When a Sr–Al defect pair ($\mathrm{Sr_{La}}$–$\mathrm{Al_{La}}$) in A-La$_2$O$_3$ (charge 0, spin 1/2, about C1 symmetry) is calculated with PBEsol on HSE06 geometries (remark: a lower, rearranged state exists), the N↑ − N↓ summed over all Al atoms is 0.00 electrons, the N↑ − N↓ summed over all La atoms is -0.01 electrons, the N↑ − N↓ summed over all O atoms is 1.01 electrons and the N↑ − N↓ summed over all Sr atoms is 0.00 electrons.
We ran harmonic transition-state theory on optB88-vdW//rev-vdW-DF2 on Br transfer from adsorbed SiBr$_3$I to the Mo/Si-terminated tetragonal MoSi$_2$(110) surface to give SiBr$_2$I* and Br* (remark: the same calculation in rev-vdW-DF2 missed its lab check on barriers; the barrier may be too low, as DFT didn't follow the whole path) and found that its log₁₀ of the forward rate constant k$_f$ (s⁻¹) at 200 °C is 9.1, its log₁₀ of the forward rate constant k$_f$ (s⁻¹) at 300 °C is 9.7, its log₁₀ of the forward rate constant k$_f$ (s⁻¹) at 400 °C is 10.1, its log10 of the reverse rate constant in s⁻¹ at 300 °C, per site at unit coverages is 3.5 and its reactive sticking coefficient at 300 °C (log10) is 0.0.
We ran r2SCAN meta-GGA on ZrO$_2$:N,F in the polar Pca21 orthorhombic phase, 1.56% N and 1.56% F anion-site substitution (stress-free, Zr32O62NF cell, uniform polarization reversal with oxygen crossing the cation planes, through Pbcm) (remark: not checked against measurements) and found that its polarisation switching barrier is 141.6 meV per formula unit, its energy of the polarization-reversed state with respect to the starting state, for a fixed dopant arrangement is 3.1 meV per formula unit and its P$_s$ = ΔP/2 along the c axis is 67.0 μC cm⁻².
When an In atom (with a share of the trapped electrons; neighbours O at 2.18, 2.21 and 2.24 Å; nearest metal Ga at 2.66 Å; 1.88 Å from the defect) at an O vacancy holding one H (charge -1; as H on metal; the missing O was bonded to 1 In, 1 Ga and 1 Zn; nearest metals Ga at 1.6 Å, In at 1.9 Å, Zn at 1.9 Å, Ga at 3.2 Å and In at 3.5 Å) in a-InGaZnO$_4$ (cooling rate 3 K/ps) is calculated with LAK on r²SCAN geometries (remark: such values missed their lab check, which had only other elements; a learned potential made the glass; metals trap two of the electrons, and in HSE06 such forms are almost never as stable as charge +1; includes a lasting rearrangement of the glass; the sign means little, as η is near 1), the ¹¹⁵In NMR quadrupolar coupling parameter C_Q is -323 MHz and the EFG asymmetry parameter η is 0.88.
When an O atom (of a hydroxyl; neighbours In at 2.27 Å (which has 6 O), In at 2.31 Å (4 O), In at 2.32 Å (6 O); H at 0.983 Å; 0.98 Å from the defect) at interstitial H (charge -1; as a hydroxyl; nearest metals Zn at 2.4 Å, In at 2.6 Å, In at 2.7 Å, Zn at 2.8 Å and In at 2.9 Å) in amorphous indium-zinc oxide (2:1 In:Zn) is calculated with LAK on r²SCAN geometries (remark: such values missed their lab check; a learned potential made the glass; it may ionize in a larger cell; metals trap two of the electrons, and in HSE06 such forms are almost never as stable as charge +1; includes a lasting rearrangement of the glass), the ¹⁷O quadrupole coupling constant (C_Q) is -5.27 MHz and the EFG asymmetry parameter η is 0.47.
We ran HSE06 on r²SCAN geometries on a Ga atom (bonded to 4 O; to 5 O without the defect; 2.39 Å from the defect) at an O vacancy holding one H (charge +1; as H on metal; the missing O was bonded to 3 Ga and 1 Zn; nearest metals Ga at 1.8 Å, Ga at 2.0 Å, Ga at 2.4 Å, Zn at 2.6 Å and Ga at 3.6 Å) in amorphous InGaZnO_x (In/Ga/Zn molar ratio 1/4/1) (remark: such values missed their lab check; a learned potential made the glass) and found that its ⁷¹Ga quadrupolar coupling constant C_Q is 12.5 MHz.
We ran r²SCAN ΔSCF on an O atom (neighbours Ga at 1.90 Å (which has 3 O), In at 2.10 Å (6 O), In at 2.17 Å (6 O); 2.13 Å from the defect) at an O vacancy (charge 0; the missing O was bonded to 1 In and 2 Ga; nearest metals Ga at 1.5 Å, Ga at 1.7 Å, In at 2.3 Å, In at 3.5 Å and In at 3.6 Å) in amorphous indium-gallium oxide (1:1 In:Ga) (remark: not checked against measurements; a learned potential made the glass) and found that its ΔE$_B$(O 1s) with respect to the pristine-film O average is -0.75 eV.
We ran HSE06 hybrid DFT on interstitial H near the interface of amorphous Al2O3 on ZnO(11-20) (0.8 Å into the ZnO from interface 1, bonded to 1 O at charge +1, bonded to 2 Zn at charge -1) (remark: one site in one model; a metastable level; this method missed its lab check; includes rebonding) and found that its Franck–Condon (vertical) charge transition level, -1 → 0, above the ZnO valence band edge is 0.43 eV, its reorganisation energy released in charge state 0 after vertical charge transition from -1 is 0.94 eV and its configuration coordinate displacement ΔQ for the 0/-1 transition is 7.4 amu^½ Å.